[r²SCAN] HfW5Ga2 (P-4m2) (remark: without LO-TO splitting): maximum zone-center phonon frequency (no LO-TO splitting) = 268 cm-1
[r²SCAN] Zr4V3CrGe4 (C2/m): DOS within ~0.4 eV of EF = 0.477 states/eV per atom, maximum zone-centre vibrational frequency of the computational cell = 310.2 cm-1